Calculated properties

r2SCAN run on Ti₂HfN (space group C2/m, No. 12) finished: density ρ = 7.94 g/cm3, signed distance to the hull of all other phases (positive above) = 80 meV per atom, crystal binding energy relative to isolated atoms = 6.18 eV per atom, density of states at the Fermi energy = 0.52 per eV per atom
r2SCAN+rVV10 run on GaHg₂AgTe₄ (space group I4̄2m, No. 121) finished: density ρ = 6.96 g/cm3, signed distance to the hull of all other phases (positive above) = 2 meV per atom, crystal binding energy relative to isolated atoms = 2.42 eV per atom
r2SCAN+U run on CaMg14MnO16 (space group P4/mmm) finished: density ρ = 3.68 g/cm3, signed distance to the hull of all other phases (positive above) = 43 meV per atom
r2SCAN+D4 run on GeCl (space group R3̄m, No. 166) finished: density ρ = 3.17 g/cm3, signed distance to the hull of all other phases (positive above) = 49 meV per atom
r2SCAN run on CaRhAl (space group Pbcm) finished: density ρ = 4.66 g/cm3, signed distance to the hull of all other phases (positive above) = 55 meV per atom, crystal binding energy relative to isolated atoms = 4.43 eV per atom, density of states at the Fermi energy = 0.52 per eV per atom
r2SCAN run on SnAg₆Mg (space group P4/mmm, No. 123) finished: density ρ = 9.06 g/cm3, signed distance to the hull of all other phases (positive above) = 27 meV per atom, crystal binding energy relative to isolated atoms = 2.81 eV per atom, density of states at the Fermi energy = 0.30 per eV per atom
r2SCAN+rVV10 run on Bi₂MnZr₆ (space group P6̄2m, No. 189) finished: density ρ = 8.40 g/cm3, signed distance to the hull of all other phases (positive above) = -30 meV per atom, crystal binding energy relative to isolated atoms = 5.30 eV per atom, density of states at the Fermi energy = 0.52 per eV per atom
r2SCAN+rVV10 run on Ir₈V (space group I4/mmm, No. 139) finished: density ρ = 21.02 g/cm3, signed distance to the hull of all other phases (positive above) = 21 meV per atom, crystal binding energy relative to isolated atoms = 7.45 eV per atom, density of states at the Fermi energy = 0.78 per eV per atom
r2SCAN run on Mn₆ZrGe₆ (space group P6/mmm, No. 191) finished: density ρ = 7.74 g/cm3, signed distance to the hull of all other phases (positive above) = 4 meV per atom, crystal binding energy relative to isolated atoms = 4.00 eV per atom, density of states at the Fermi energy = 0.27 per eV per atom
r2SCAN run on Ti3Ga2Al3 (space group Pmmm) finished: density ρ = 4.86 g/cm3, signed distance to the hull of all other phases (positive above) = 19 meV per atom, crystal binding energy relative to isolated atoms = 4.28 eV per atom, density of states at the Fermi energy = 0.45 per eV per atom
r2SCAN+rVV10 run on K5AgI4 (space group I4/mmm) finished: density ρ = 3.17 g/cm3, signed distance to the hull of all other phases (positive above) = 65 meV per atom, crystal binding energy relative to isolated atoms = 2.65 eV per atom
r2SCAN+U run on Li2Mn3(BO3)3 (space group P1) finished: density ρ = 3.34 g/cm3, signed distance to the hull of all other phases (positive above) = 65 meV per atom